Simulation summary

At the HSE06-D3(BJ)//r2SCAN+rVV10 level, the reaction O-SiMe2(NMe2)* + NH2 → O-SiMe2(NMeCH2)* + NH3 (hydrogen abstraction by a radical; following O-H* + SiMe2(NMe2)2 → O-SiMe2(NMe2)* + HNMe2; the grafted Si is bonded to one O of the surface) on hydroxylated α-cristobalite SiO2(101) with 4.9 single silanols per nm² (1.63 nm² cell) (remark: not checked against measurements; depends on whether the radical takes a hydrogen bond) shows an activation barrier from the adsorbed state of 0.14 eV, a ΔE‡ measured from the infinitely separated reactants of 0.04 eV, a reverse barrier from the adsorbed products of 0.84 eV and an energetic span of the reaction path, desorption included (largest rise from any state to a later one) of 0.17 eV.

According to DFT-r2SCAN, an In atom (bonded to 5 O; 2.84 Å from the defect) at interstitial H (charge -1; as a hydroxyl; nearest metals Ga at 2.4 Å, In at 2.6 Å, In at 2.8 Å, Ga at 2.8 Å and In at 2.8 Å) in low-density non-crystalline InGaZnO4 (mass density 5.53 g/cm³) (remark: not checked against measurements; a learned potential made the glass; the structure isn't a minimum in HSE06; metals trap two of the electrons, and in HSE06 such forms are almost never as stable as charge +1; includes a lasting rearrangement of the glass; without the cell's charged background, about 0.2 eV higher per unit of positive charge; with the core hole its sign may differ) has an initial-state In 1s core-level binding energy shift relative to the In average in the defect-free film of 0.11 eV and an initial-state contribution to the In 1s binding energy shift, referenced to the same atom with no defect present of 0.19 eV.

At the B2GP-PLYP-D3(BJ)//ωB97X-D3(BJ) level, gaseous TeOBr (name: bromooxotellurium) (remark: not checked against measurements; a ground state's spin is unsure) shows an adiabatic electron affinity EA_ad of 2.29 eV and a vertical photodetachment energy of the anion of 2.41 eV.

According to RPBE + defect scattering theory, Al3Lu (space group Pm-3m) (remark: not checked against measurements; this defect holds the excess only below a site fraction of about 6e-03 at 400 °C) has a residual resistivity per at.% excess Al in the dilute limit, with Lu vacancies as the compensating defect of 15.9 μΩ-cm.

According to r2SCAN-D4//ωB97X-D3(BJ), the reactant complex of the gas-phase reaction Al(CH3)3 + Si(OH)3(Si(OH)3) → Al(Si(OH)3)(CH3)2 + Si(OH)3(CH3) (singlet; second reactant: a molecular model of an oxygen vacancy, which is an Si-Si bond; surface modeled: silica) (remark: not checked against measurements) has a relative enthalpy at 298 K (vs. separated reactants) of -88.7 kJ mol⁻¹.

At the r2SCAN+rVV10 level, the etch step (*Ge)2(*GeH)Ge(OH) + HCl(g) → (*Ge)2(*GeH)GeCl + H2O(g) (HCl replacing OH) on slab of Ge(100)-(2×1) with one OH and one H bonded to every dimer, OH lining one side of the row and H the other (at the Ge that starts bonded to O at 1.80, Ge at 2.44, Ge at 2.45 and Ge at 2.52 Å, whose 1.80 Å bond breaks, 1.28 nm² cell) (remark: this method missed its lab check on barriers; a higher saddle may lie on the way; the saddle covers only a later part of the step) shows an activation energy relative to the start of the reaction path of 0.10 eV, a transition-state energy minus the sum of the isolated reactant energies of -0.63 eV and an overall reaction barrier, taken as the greatest climb from any state to a later one on the energy profile including desorption of 0.63 eV.

According to DFT-r2SCAN, B-doped wurtzite AlN with B on 25% of cation sites, confined to alternate (0001) planes (stress-free, Al36B12N48 cell) (remark: not checked against measurements) has a cell parameter a of 3.013 Å and a lattice parameter c of 4.767 Å.

According to LAK on r2SCAN geometries, a Ga atom (bonded to 4 O; 2.91 Å from the defect) at interstitial H (charge +1; as a hydroxyl; nearest metals Ga at 2.3 Å, Zn at 2.5 Å, In at 2.6 Å, In at 2.9 Å and Ga at 2.9 Å) in amorphous oxide with a metal composition of In:Ga:Zn = 1:3:6 (remark: such values missed their lab check; a learned potential made the glass) has a ⁷¹Ga quadrupolar coupling constant C_Q of -21.9 MHz.

According to DFT-r2SCAN, an O atom (bonded to 1 In, 1 Ga and 1 Zn; 3.99 Å from the defect) at an O vacancy holding one H (charge +1; as H on metal; the missing O was bonded to 3 In and 1 Zn; nearest metals In at 1.9 Å, Zn at 2.0 Å, In at 2.5 Å, In at 3.1 Å and Zn at 3.5 Å) in amorphous In-Ga-Zn oxide (In:Ga:Zn = 4:2:3) (remark: not checked against measurements; a learned potential made the glass; without the cell's charged background, about 0.2 eV higher per unit of positive charge; with the core hole its sign may differ) has an initial-state O 1s core-level binding energy shift relative to the O average in the defect-free film of -0.08 eV and an initial-state contribution to the O 1s binding energy shift, referenced to the same atom with no defect present of 0.07 eV.

According to DFT-PBEsol, single-layer GeSe with the SnS-type structure (at -1% biaxial strain, in a form with the polar displacement turned along the zigzag axis, on the polar form's lattice) (remark: not checked against measurements) has a relative energy (polar phase set to zero) of 16.68 meV per 4-atom cell.

According to HSE06 on r2SCAN geometries, an O atom (bonded to 2 Ga and 1 Zn; 2.76 Å from the defect) at an O vacancy (charge +2; the missing O was bonded to 2 Ga and 1 Zn; nearest metals Zn at 2.6 Å, Ga at 2.9 Å, Ga at 3.0 Å, Ga at 3.1 Å and Ga at 3.2 Å) in amorphous Ga-Zn-O with Ga:Zn = 2:1 (remark: such values missed their lab check; a learned potential made the glass) has a ¹⁷O quadrupole coupling constant (C_Q) of -6.64 MHz.

According to DFT-HSE06, the point defect O_P in zinc-blende indium phosphide (space group F-43m) (net spin 0 μB at charge +1 and 1 μB at charge 0) (remark: such barriers missed their lab check, and real ones can be far lower) has an electron capture barrier Eb (classical, CCD, initial charge state q = +1) of 0.02 eV, an electron capture barrier from Marcus theory (initial charge state +1) of 0.02 eV and a Marcus hole-capture barrier, q = 0 of 2.14 eV.

At the rev-vdW-DF2//r2SCAN+rVV10 level, the reaction O-H* + AlMe3 → O-AlMe2* + CH4 (AlMe3 = trimethylaluminium) at a full inhibitor layer of acetic acid (bound by AcOH + OH* → C2H3O2* + H2O; 5.4 per nm²), less one molecule per cell, on a-Al2O3 with an OH site density of 7.2 sites/nm² (1.11 nm² cell) (remark: not checked against measurements; an unconfirmed saddle; one patch of a glass that a learned potential made; the reference layer relaxed to a lower form; the slab has a lower form) shows a transition-state level, with the zero of energy at the separated reactants of -0.27 eV, an Ea from the adsorbed state of 0.98 eV and an inhibitor-induced shift in transition-state energy (inhibited minus uninhibited surface, each at its best site) of 1.04 eV.

At the ωB97M-V//ωB97X-D3(BJ) level, gaseous Ru(Me-amd)(CO)2 (name: dicarbonyl(N,N'-dimethylacetamidinato)ruthenium) (remark: not checked against measurements) shows a first vertical ionization energy of 7.29 eV, an EA_v of 1.32 eV, an adiabatic electron affinity EA_ad of 1.51 eV and a vertical photodetachment energy of the anion of 1.79 eV.

At the RPBE//r2SCAN+rVV10 level, the reaction OH(surface) + 1/2 F2(g) → F(surface) + 1/2 O2(g) + 1/2 H2(g) on F-exchanged β-Si3N4(0001) (initially 6.0 OH and 6.0 NH per nm², 0.7 OH per nm² replaced by F) (1.50 nm² cell) (remark: not checked against measurements; the starting surface has a lower form) shows a mean ΔE_rxn from zero up to this coverage of -0.76 eV.

According to r2SCAN-D4//ωB97X-D3(BJ) (ωB97X-V for some structures), the reactant complex of the gas-phase reaction Ru(C6H6) + Si(NH2)4 → RuH(NHSi(NH2)3)(C6H6) (triplet; second reactant: a molecular model of an amino group; surface modeled: silicon nitride) (remark: not checked against measurements) has a relative enthalpy at 298 K (vs. separated reactants) of -123.5 kJ mol⁻¹.

At the r2SCAN-D4//ωB97X-D3(BJ) level, the gas-phase dissociation As(CF3)2 → As(CF3) + CF3 (remark: not checked against measurements) shows a ΔE_diss(0 K) of 2.37 eV.

According to r2SCAN+rVV10, one HCl molecule on free-standing monolayer h-BN with a six-atom hole (one ring) whose 6 rim atoms each carry one H (at the transition state for passing through) (remark: within the noise) has a frozen-sheet imaginary wave number ν̃‡ along the reaction coordinate of 78 1/cm.

According to DFT-r2SCAN, Ir (fcc) sigma-3 (112)[1-10] symmetric tilt grain boundary containing H (one solute atom per 0.72 nm²) (remark: only its sign was checked against measurements) has a solute-induced change in the work of separation per solute atom in the Rice-Wang model, lowest-energy site on either fracture surface (negative = embrittling) of -1.20 eV and a work of separation with solute minus that without, per area (solute at the most stable site of either fracture surface) of -0.27 J m-2.

According to PBEsol with a finer k-mesh on r2SCAN+rVV10 geometries, an IrAl(110)/FE-ZrO2(001) (Pca2_1)/IrAl(110) junction at zero bias (short circuit) (8 cation planes thick, CsCl-type IrAl strained to fit the film, abrupt single-domain model, polarization counted from cubic fluorite) (remark: the same calculation in r2SCAN+rVV10 missed its lab check; sensitive to the k-mesh; includes any change in the interface's bonding) has a ferroelectric modulation of the electron barrier height (polarisation away from minus towards the electrode) of -0.04 eV.

According to ωB97X-D3(BJ), gaseous IF4⁻ (singlet, anion of: iodine tetrafluoride) has an I(center)–F(ligand) distance of 2.017 Å, a smallest F–I–F valence angle of 90 degrees and a widest angle at iodine between two I–F bonds of 180 degrees.

According to LC-ωPBE-D3(BJ)/SMD//B3LYP-D4, the aqueous cleavage of the Mo-O bond of MoO2(OH)-OMoO2OH (a cluster model of MoO3) by HF2⁻ (3 further explicit waters, etchant at 1 mol/L, a path on which the metal first binds the new group) (remark: this method missed its lab check; includes the metal's uptake of water; the metal may hold too few waters; forms with a further bridge, which can be much lower, were left out) has a ΔG of the reactant complex vs. separated reactants (25 °C) of -7.4 kJ mol⁻¹, a G_rel of the Mo–F bond-forming, H-transfer transition state TS1 (25 °C, zero at separated reactants) of 7.9 kJ mol⁻¹, a ΔG of the first intermediate (bond unbroken, new non-aqua ligand on the metal) vs. separated reactants at 25 °C of -20.6 kJ mol⁻¹, a Gibbs free energy ΔG at 25 °C of the second transition state, in which the Mo–F bond forms and hydrogen is transferred, referenced to infinitely separated reactants of -10.9 kJ mol⁻¹, a second-intermediate free energy referenced to the free reactants (bond not yet broken, entering group other than water bonded to the metal, 25 °C) of -37.4 kJ mol⁻¹ and a ΔG of the product complex vs. separated reactants (25 °C) of -2.1 kJ mol⁻¹.

At the rev-vdW-DF2 on r2SCAN+rVV10 geometries level, the reaction Zr-O + HF → Zr-F + H-O of one molecule with one Zr-O bond in Zr2Al2O7 in non-crystalline form (at one 2.38 Å bond picked as typical, with the attacked Zr bonded to 7 O, and the leaving O to 1 Al and 3 Zr at angles of 87°, 90° and 129° to the bond) (remark: the same calculation in r2SCAN+rVV10 missed its lab check on reaction energies; a learned potential made the glass; other bonds change too; the search is unsure in glasses with a metal; the molecule splits at another bond first) shows an E(product) − E(empty glass) − E(free molecule) of 0.17 eV.

At the a mean-field microkinetic model on rev-vdW-DF2 (worse than guessing on published processes) level, the Rh(CH2CHCH2)(CO)2/H2O2 thermal ALD process for Rh on Rh(111) (doses: 10 Pa for 2 s then 100 Pa for 10 s, with 5 s purges) (remark: this model missed its lab check; depends on steps whose barriers are unknown; the model has no sink for the precursor's carbon, so any that stays limits growth; no sign that the precursor is stable; rests on which adsorbates are assumed to crowd each other; the precursor may go on decomposing, so the real window may end far lower; the film may be impure) shows an ALD window upper limit (scan range 50–400 °C) of 250 °C.

According to rev-vdW-DF2, the step from cyclo[C(CH2)CCHCHCH]* and O* (initial state) to cyclo[C(CH)CCHCHCH]* and OH* (final state) on the Pt(111) facet (remark: not checked against measurements) has a reaction energy at infinite separation of the adsorbed species of 0.34 eV.

At the r2SCAN+rVV10 level, single W atom on Se-deficient freestanding monolayer 1H-WSe2, two neighbouring Se atoms removed from the top surface (where it lands from below) (remark: this method missed its lab check) shows a signed height from the midplane of the layer, positive above of -1.55 Å.

At the rev-vdW-DF2 level, the surface reaction CH3C(O)2CHC(CH3)O(ads) + O(ads) → CH3C(O)2CHC(CH2)O(ads) + OH(ads) on Ru(10-15) (remark: this method missed its lab check) shows an Ea relative to separately adsorbed reactants of 1.23 eV.

At the DFT-HSE06 level, the point defect Ti_W in 2H-tungsten diselenide (remark: this method missed its lab check on levels) shows a zero-phonon line energy E_ZPL for capture of a hole by the defect with charge -2 of 0.81 eV, a Franck-Condon shift dFC for capture of a hole by a center of charge -2 of 0.02 eV, a vertical emission energy for radiative hole capture by the -2 state of 0.79 eV and a FWHM at 300 K of the luminescence from hole capture by a centre of charge -2 of 0.07 eV.

At the transition-state theory on ωB97M-V//r2SCAN+rVV10 level, the reaction O-[C4H12NSi]* + HfCp(OMe)3 → O-Hf(C5H5)(OMe)2* + [C4H12NSi]OMe (HfCp(OMe)3 = (cyclopentadienyl)trimethoxohafnium) at a full inhibitor layer of bis(dimethylamino)dimethylsilane (bound by SiMe2(NMe2)2 + H* → SiC4H12N* + C2H7N; 1.7 per nm²), less one molecule per cell, on amorphous HfO2 with 6.7 OH per nm² (1.19 nm² cell, gas at 10 Pa) (remark: not checked against measurements; one patch of a glass that a learned potential made; with estimated vibrations) shows a log10 of the net rate per site in s⁻¹ at 150 °C, ignoring competing reactions of -9.7, a log10 of the net rate per site in s⁻¹ at 250 °C, ignoring competing reactions of -5.4 and a log10 of the net rate per site in s⁻¹ at 350 °C, ignoring competing reactions of -4.9.

At the RPA+rSE@PBEsol//r2SCAN+rVV10 level, H2S on the bare p(2×2)-reconstructed Si(100) surface with buckled dimers (coverage 0.85 per nm², intact) (remark: the same calculation in CCSD(T)-corrected RPA+rSE missed its lab check; at best metastable, as a reacted form is lower in r2SCAN+rVV10) shows a ΔE_ads (negative means binding) of -0.86 eV.

At the DFT-PBEsol level, Al at a Σ = 13 (510)[001] symmetric tilt GB in body-centred cubic Mo (one solute atom per 0.76 nm²) (remark: the same calculation in r2SCAN missed its lab check) shows an E_seg,min (from a bulk Mo substitutional site, negative if bound) of -0.25 eV.

At the LAK on r2SCAN geometries level, an O atom (bonded to 3 Ga; 3.02 Å from the defect) at an O vacancy holding one H (charge +1; as H on metal; the missing O was bonded to 1 In and 2 Ga; nearest metals Ga at 1.9 Å, Ga at 2.0 Å, In at 2.3 Å, In at 3.3 Å and Ga at 3.5 Å) in amorphous In-Ga-O with In:Ga = 1:2 (remark: such values missed their lab check; a learned potential made the glass) shows a ¹⁷O quadrupole coupling constant (C_Q) of 5.96 MHz.